## the gas-phase reaction InH2(OiPr) → InH3 + Me2CO
ωB97M(2)//PBE0-D3(BJ) results
remark: not checked against measurements
reaction enthalpy at 298 K: 88.6 kJ/mol

## the gas-phase protolysis Ga(C2H5)3 + N2H4 → Ga(NH2NH)(C2H5)2 + C2H6
PBE0-D3(BJ)//ωB97X-D3(BJ) results
reaction enthalpy at 298 K: -67.6 kJ/mol

## the gas-phase addition MoO2Cl2 + CH4 → Mo(CH3O)(OH)Cl2
r2SCAN-D4//ωB97X-D3(BJ) results
remark: not checked against measurements
reaction enthalpy at 298 K: 151.4 kJ/mol

## the gas-phase reaction GaMe2(iPr) → GaHMe2 + propene
ωB97M(2)//PBE0-D3(BJ) results
remark: not checked against measurements
reaction enthalpy at 298 K: 94.9 kJ/mol

## the gas-phase reaction Bi(OiPr)3 + H2O → Bi(OH)(OiPr)2 + iPrOH
ωB97M-V//PBE0-D3(BJ) results
remark: not checked against measurements
reaction enthalpy at 298 K: 6.6 kJ/mol
Gibbs energy of reaction at 298 K and 1 bar: -10 kJ/mol
Gibbs energy of reaction at 500 K and 1 bar: -23 kJ/mol
Gibbs energy of reaction at 700 K and 1 bar: -37 kJ/mol

## gas-phase reaction Ru(PF3)5 → Ru(PF3)4 + PF3
ωB97M-V//PBE0-D3(BJ) results
remark: this method missed its lab check
reaction enthalpy at 298 K: 178.6 kJ/mol

## the gas-phase reaction HN(CH3)2 + Si(NH2)4 → NH3 + Si(NH2)3(N(CH3)2), second reactant: a molecular model of an amino group; surface modeled: silicon nitride
PBE0-D3(BJ)//ωB97X-D3(BJ) results
remark: not checked against measurements
reaction enthalpy at 298 K: 1.6 kJ/mol

## gas-phase reaction Co(CH2CHCH2)(CO)3 → Co(CH2CHCH2)(CO)2 + CO
RPBE//PBE0-D3(BJ) results
remark: the same calculation in ωB97M-V missed its lab check
reaction enthalpy at 298 K: 90.4 kJ/mol